Computed values

Task: estimate the PBEsol on HSE06 geometries result for Al on Ge's site next to N on O's site in alpha-quartz GeO2 in P3121 (charge 0, spin 1, about C1 symmetry) (remark: such values missed their lab check; not corrected for spin contamination; values under 150 MHz may be the supercell's).
Answer: DSS 42649 MHz and spin-spin ZFS parameter abs(ESS) 125 MHz